- (110) AlAuScLi surface [F-43m, #216], film 4.5 angstroms in thickness: WC (remark: doubtful: it includes the strain energy of another functional's geometry) γ_surf 1.41 J m⁻²
- (0001) Mo2WV2 surface [R-3m, #166], film 4.4 angstroms in thickness: DFT (PBEsol) γ_surf 3.27 J m⁻²
- CdZn3Se2Te2 [Cm], (010) surface, 4.2 Å film: MACE-MPA-0 (machine-learned potential) γ_surf 0.17 J m⁻²
- (001) CaGeO3 perovskite surface [Pnma, #62], film 10.5 angstroms in thickness: DFT-LDA (remark: doubtful: it includes the strain energy of another functional's geometry) γ_surf 1.50 J m⁻²
- (110) AgIrZrSc surface [F-43m, #216], film 9.3 angstroms in thickness: optB88-vdW (remark: doubtful: it includes the strain energy of another functional's geometry) γ_surf 1.44 J m⁻²
- Sc6RhAs2 [P-62m], (10-10) surface, 19.0 Å film: DFT (r2SCAN) γ_surf 0.91 J m⁻²
- (100) PtIrYSi2 surface [P4/nmm, #129], film 8.2 angstroms in thickness: PET-MAD-S 1.6 (machine-learned potential) γ_surf 1.81 J m⁻²
- MgMnGe [P4/nmm], (100) surface, 9.6 Å film: r2SCAN+rVV10 (remark: doubtful: it includes the strain energy of another functional's geometry) γ_surf 1.42 J m⁻²
- HgZnTe2 [I-42d], (110) surface, 11.1 Å film: SevenNet-0 (machine-learned potential) γ_surf 0.14 J m⁻²
- (010) HgN2 surface [C2/m, #12], film 8.7 angstroms in thickness: DFT-LDA (remark: doubtful: it includes the strain energy of another functional's geometry) γ_surf 0.14 J m⁻²
- (010) Fe2Ca2Ge2N surface [C2/m, #12], film 9.8 angstroms in thickness: r2SCAN+rVV10 (remark: doubtful: it includes the strain energy of another functional's geometry) γ_surf 1.80 J m⁻²
- (110) Ni2Pt3Co2Fe surface [P4mm, #99], film 5.7 angstroms in thickness: EAM (force field) γ_surf 2.37 J m⁻²
- V2GaC [P63/mmc], (10-10) surface, 10.0 Å film: rev-vdW-DF2 (remark: doubtful: it includes the strain energy of another functional's geometry) γ_surf 3.15 J m⁻²
- (100) Ni4Ta3 surface [I4/mmm, #139], film 6.3 angstroms in thickness: MACE-MPA-0 (machine-learned potential) γ_surf 2.52 J m⁻²
- (11-20) Pb3MgS4 surface [R-3m, #166], film 10.1 angstroms in thickness: r2SCAN+rVV10+SOC (remark: doubtful: it includes the strain energy of another functional's geometry) γ_surf 0.58 J m⁻²
- (010) Sr4BaO5 surface [C2/m, #12], film 3.7 angstroms in thickness: DFT (PBEsol) γ_surf 0.82 J m⁻²
- (100) Bi2Sc2Sr2S surface [I4/mmm, #139], film 7.3 angstroms in thickness: hybrid DFT (HSE06) (remark: doubtful: it includes the strain energy of another functional's geometry) γ_surf 0.59 J m⁻²
- (100) MgLiFrTe2 surface [I-4m2, #119], film 11.5 angstroms in thickness: BEEF-vdW (remark: doubtful: it includes the strain energy of another functional's geometry) γ_surf 0.45 J m⁻²
- (100) Ru2ScP2 surface [I4/mmm, #139], film 7.9 angstroms in thickness: HISS (remark: doubtful: it includes the strain energy of another functional's geometry) γ_surf 2.27 J m⁻²
- Zr2Ga [P63/mmc], (10-10) surface, 16.7 Å film: DFT-LDA (remark: doubtful: it includes the strain energy of another functional's geometry) γ_surf 2.20 J m⁻²
- (11-20) AuSrAs surface [P-6m2, #187], film 4.4 angstroms in thickness: WC (remark: doubtful: it includes the strain energy of another functional's geometry) γ_surf 0.99 J m⁻²
- CaRhSb2 [R3m], (11-20) surface, 4.3 Å film: DFT (PBEsol) γ_surf 0.86 J m⁻²
- (001) SnO2 surface [Fd-3m, #227], film 9.0 angstroms in thickness: DFT (PBEsol) γ_surf 0.95 J m⁻²
- (11-20) Sn2CuAuPd surface [P3m1, #156], film 4.4 angstroms in thickness: DFT (r2SCAN) γ_surf 0.65 J m⁻²
- (010) Bi3AsTe3 surface [P2_1/m, #11], film 8.6 angstroms in thickness: DFT (PBEsol) γ_surf 0.31 J m⁻²
- RuSnSe [P21/c], (100) surface, 11.8 Å film: MS1 (remark: doubtful: it includes the strain energy of another functional's geometry) γ_surf 0.81 J m⁻²
- (11-20) ZnHg4Se2Te3 surface [R3m, #160], film 8.9 angstroms in thickness: MS1 (remark: doubtful: it includes the strain energy of another functional's geometry) γ_surf 0.07 J m⁻²
- Ba3Ni2O6 [I4/mmm], (101) surface, 3.8 Å film: DFT (r2SCAN) γ_surf 0.75 J m⁻²
- (010) Sc4BBrCl4 surface [C2/m, #12], film 5.3 angstroms in thickness: hybrid DFT (HSE06) (remark: doubtful: it includes the strain energy of another functional's geometry) γ_surf 0.96 J m⁻²
- (111) MgBa2H6 surface [Fm-3m, #225], film 13.8 angstroms in thickness: PET-MAD-S 1.6 (machine-learned potential) γ_surf 0.33 J m⁻²
- (100) BiCuS2 surface [Fdd2, #43], film 7.6 angstroms in thickness: r2SCAN+D4 γ_surf 0.30 J m⁻²
- (100) Sc2SbBi surface [Pbcm, #57], film 8.3 angstroms in thickness: r2SCAN+SOC (remark: doubtful: it includes the strain energy of another functional's geometry) γ_surf 0.91 J m⁻²